compound & symmetry & theory & result \\
\hline
hexagonal AuHf$_{6}$Sn$_{2}$ & P$\bar{6}$2m, No. 189 & r2SCAN meta-GGA & density of states at the Fermi level with spin-orbit coupling 0.61 per eV per atom \\
trigonal As$_{2}$CrTi & P$\bar{3}$m1, No. 164 & r2SCAN meta-GGA & Ti 3d PDOS at E$_{F}$ (states/eV/Ti atom) 0.76; Cr 3d PDOS at E$_{F}$ (states/eV/Cr atom) 0.41; As 4s PDOS at E$_{F}$ (states/eV/As atom) 0.010; As 4p PDOS at E$_{F}$ (states/eV/As atom) 0.096 \\
orthorhombic Ag$_{2}$Ga$_{3}$Sc$_{3}$ & Cmcm, No. 63 & r2SCAN meta-GGA & electronic density of states at the Fermi level N(E$_{F}$) 0.58 per eV per atom \\
monoclinic Ba$_{6}$IS$_{5}$ & C2/m, No. 12 & r²SCAN+rVV10 & enthalpy of formation -2.31 eV atom⁻¹ \\
monoclinic Cl$_{8}$CrIn$_{3}$Li$_{3}$ & C2/m, No. 12 & r²SCAN+U & enthalpy of formation -1.43 eV atom⁻¹ \\
monoclinic N$_{6}$Na$_{3}$Np$_{2}$V & C2/m, No. 12 & r2SCAN meta-GGA & depth of the opposite-spin VBM below the overall VBM 1.03 eV; conduction band edge splitting ΔE$_{c}$ between spin channels 0.59 eV \\
C12H10Mn2N4O10 & P21/c & r²SCAN+rVV10 & magnetic moment 0.00 μB per atom \\
tetragonal Ce$_{4}$O$_{10}$W & I4/m, No. 87 & r²SCAN+U & effective hole mass parallel to the ab plane 5.1 mₑ; m*$_{h}$,∥c 20 mₑ \\
CuH10As4O16 & P-1 & r²SCAN+rVV10 shifted to the HSE06 gap & n$_{∞}$ 1.62; optical permittivity ε$_{opt}$ 2.63; RI at 589 nm 1.64; birefringence in the long-wavelength limit 0.063; refractive-index anisotropy at 589 nm 0.067; constringence 65 \\
orthorhombic Ni$_{2}$ScZn$_{10}$ & Cmcm, No. 63 & r2SCAN meta-GGA & 3d orbital population per Sc atom (occupied states) 2.3; centre of gravity of the occupied Sc 3d states with respect to the Fermi energy -1.75 eV; 3d orbital population per Ni atom (occupied states) 9.1; centre of gravity of the occupied Ni 3d states with respect to the Fermi energy -1.88 eV; 3d orbital population per Zn atom (occupied states) 10; centre of gravity of the occupied Zn 3d states with respect to the Fermi energy -7.65 eV \\
tetragonal Al$_{2}$MnRh & P4/mmm, No. 123 & r2SCAN meta-GGA & Mn 3d PDOS at E$_{F}$ (states/eV/Mn atom) 0.60; Rh 4d PDOS at E$_{F}$ (states/eV/Rh atom) 0.22; Al 3p PDOS at E$_{F}$ (states/eV/Al atom) 0.17 \\
orthorhombic AuCsNa$_{2}$O$_{2}$ & Pnnm, No. 58 & r2SCAN meta-GGA & mean atoms-in-molecules (AIM) basin volume for Cs 33.8 Å^3; mean atoms-in-molecules (AIM) basin volume for Na 9.2 Å^3; mean atoms-in-molecules (AIM) basin volume for Au 30.5 Å^3; mean atoms-in-molecules (AIM) basin volume for O 18.4 Å^3 \\